Computed values

Crystal  Symmetry  Case  Theory  Remark  ΔE_sub [eV]
Hf3S3Se2Te  #156  bromine incorporated on the tellurium sublattice, 1 out of 4  TM  doubtful: it includes the strain energy of another functional's geometry  -0.9
La2Ni3AlGe4  C222  As substituting for Ge (site 1 of 3), 1 in 12  r2SCAN meta-GGA  -  -0.4